Calculated properties

formula; symmetry; method; bulk modulus [GPa]
Ge3SiC2; Cm, no. 8; PET-OMat-S (machine-learned potential); 117
PbAl8; I4/mmm, no. 139; r2SCAN; 73